Calculated properties

We ran RPBE at r²SCAN's lattice on interstitial H in wurtzite AlN (P63mc) (charge -1, C3v symmetry) and found that its average distance between the defect H atom and 3 neighboring Al atoms is 1.758 Å. We ran r²SCAN+rVV10 on the (001) surface of anatase (I41/amd) TiO2 (with water at a chemical potential of -1.0 eV from a free molecule's energy at 0 K, lowest termination found) (remark: this method missed its lab check) and found that its surface energy is 1.08 J/m². We ran B2GP-PLYP-D3(BJ)//ωB97X-D3(BJ) on the gas-phase EI fragmentation pathway As(OH)3 + e⁻ → [As(OH)2]⁺ + OH + 2e⁻ (remark: not checked against measurements) and found that its minimum energy thermochemically required for the reaction at 0 K is 11.34 eV. When wurtzite GaN with Zr on 12.5% of the cation sites and compensating vacancies on 4.17% of the cation sites (stress-free, one quasi-random Ga40Zr6N48 cell) is calculated with PBEsol (remark: not checked against measurements), the open-circuit LA velocity along c, v_L^D is 6.90 km s⁻¹. We ran r2SCAN on a Ga atom (bonded to 4 O at 1.81 to 1.90 Å) (the lower in coupling of 2 such) in amorphous InGaZnO4 (defect-free, quenched sample 5) (remark: such values missed their lab check; a learned potential made the glass) and found that its gallium-71 quadrupolar coupling C_Q is -13.4 MHz and its EFG tensor asymmetry is 0.60. When the etch step *HfBr2 + HBr(g) → *HfBr2-Br + H (on 1 O) (HBr splitting its H-Br bond; once the site has reacted with 2 HBr) on clean surface of amorphous HfO2 (1.19 nm^2 surface supercell) is calculated with r²SCAN+rVV10 (remark: one patch of a glass that a learned potential made; other bonds change too; the product isn't quite the equation's), the zero-point vibrational energy correction to the reaction energy, separated reactants to product is 0.15 eV. We ran rev-vdW-DF2//r²SCAN+rVV10 on the reaction MoO2(acac)2 → MoO(acac)2* + O* (with further changes of bonds; MoO2(acac)2 = bis(acetylacetonato)dioxomolybdenum) on bare C54-TiSi2(001) (1.57 nm² cell) (remark: not checked against measurements; its electronic state is in doubt; other bonds change too; the slab has a lower form) and found that its ΔE, separated reactants → adsorbed products is -5.69 eV. When an O atom (in C2F3O2; bonded to C, and to Si of the surface) of the adsorbed product of the step OH* + CF3COOH → O2CCF3* + H2O on hydroxylated α-cristobalite SiO2(101) (single silanols, 4.9 OH/nm²) (adsorption density 0.61 nm⁻²) is calculated with r²SCAN+rVV10 (remark: the product may have lower forms), the O–C bond length is 1.32 Å, the d(O–Si_surf) is 1.67 Å and the z coordinate relative to the highest non-hydrogen atom of the slab without adsorbate is 0.1 Å. When the gas-phase reaction e + RuBr(CO)2 → CO⁺ + RuBr(CO) + 2e is calculated with CCSD(T)//ωB97X-D3(BJ) (remark: not checked against measurements; a ground state's spin is unsure), the minimum energy thermochemically required for the reaction at 0 K is 16.09 eV. When the aqueous equilibrium [Ru(HO2)2(H2O)4]⁺ + HO2⁻ ⇌ [Ru(HO2)3(H2O)3] + H2O (ligand, in any protonation state: peroxide) is calculated with PBE0-D3(BJ)/SMD//B3LYP-D4 with 12 explicit outer waters (remark: the same calculation in ωB97M-V/SMD missed its lab check; the method's mean absolute error on like measurements is 2.2 log units), the log stability constant (log₁₀ K) at 25 °C is 6.3. When Fe_i in bixbyite In2O3 (Ia-3) (q = +2, S = 4/2, without phonon–carrier scattering, n_def = 1×10²⁰ cm⁻³) is calculated with PBEsol (partly with r²SCAN force constants) + T-matrix and Boltzmann transport (remark: the same calculation in r2SCAN missed its lab check on dopants that give free carriers; the defect's scattering is probably a little low; leaves out scattering by the defect's spin or reorientation; may not be converged in the phonon mesh; rough, as an atom is too loosely held to be harmonic), the lattice thermal conductivity at 300 K with defect scattering from force-constant changes only (defect mass neglected) is 8.22 W/m-K. When an inhibitor layer of trimethylamine (bound by NMe3 → C3H8N* + ½ H2) on Cu(111) (clean surface) (1.48 nm² slab cell, inhibitor loading 0.7 molecules/nm²) is calculated with r²SCAN+rVV10 (remark: this layer may not form), the fraction of surface area covered by the molecules' vdW spheres is 0.19, the diameter of the largest opening between the molecules is 8.6 Å and the average adsorbate height above the surface (to the top atom of each molecule) is 3.9 Å.